Crystal, Space group, Case, Method, Remark, Lattice thermal conductivity at 300 K with a boundary scattering length of 20 nm [W m⁻¹ K⁻¹], Lattice thermal conductivity at 300 K with a boundary scattering length of 100 nm [W m⁻¹ K⁻¹], Lattice thermal conductivity at 300 K with a boundary scattering length of 1000 nm [W m⁻¹ K⁻¹]
β-Ga2O3, No. 12, "arsenic on the gallium site, octahedral Ga site, +2 charge state, free-carrier scattering neglected, defect concentration 1×10²⁰ cm⁻³, directionally averaged", HSE06 (partly with r2SCAN force constants) + T-matrix and Boltzmann transport, the same calculation in r2SCAN missed its lab check on dopants that give free carriers; the defect's scattering is probably a little low, 5.22, 8.28, 12.4